{"formula": "Nb2SSeTe2", "sg": "P3m1", "xc": "rev-vdW-DF2", "crystallographic density D_x [g cm⁻³]": 6.528, "mean NN distance [Å]": 2.668, "unit-cell parameter a [Å]": 3.492, "lattice constant c [Å]": 13.30, "⟨d⟩ from the Nb site to its 6 NNs [Å]": 2.679}
{"formula": "SiGe5N8", "sg": "Pm", "xc": "HSE06", "calculated VBM–CBM gap [eV]": 3.92}
{"formula": "TiHfSr2O6", "sg": "Amm2", "xc": "MACE-MPA-0+D3(BJ) (machine-learned potential)", "V/N [A^3/atom]": 13.2}
{"formula": "ilmenite-type TaLiO3", "xc": "r2SCAN", "remark": "without LO-TO splitting", "highest optical phonon frequency at Γ [cm⁻¹]": 793}